DFT results

formula; symmetry; case; method; calculated VBM–CBM gap [eV]
Al₂GaP₃; P3m1, No. 156; external pressure of 8 GPa; DD-PBE0; 2.01
Sn₂ZnCdSb₄; I4̄, No. 82; external pressure of 4.5 GPa; r2SCAN0; 1.52